Computed values

Within MACE-MPA-0 (machine-learned potential), RhPtNiAl3 (space group P3m1) (-1.5% biaxial strain in the (0001) plane) is found to have a volume of 13.3 Å³ per atom.
Within PBEsol, SrYSi (strontium yttrium silicide) (space group P4/nmm, #129) is found to have a density of 3.854 g/cm³, a mean distance to the nearest neighbour of 3.030 Å, a lattice constant a of 4.781 Å, a lattice constant c of 7.712 Å and a mean distance from the Si site to its 5 nearest neighbours of 2.992 Å.
Within optB86b-vdW, TiPt2S3Se3 (space group P3m1) is found to have a volume of 20.0 Å³ per atom.
TiNb5C3 (space group P31m) was studied in SevenNet-0 (machine-learned potential), where its volume equals 14.2 Å³ per atom.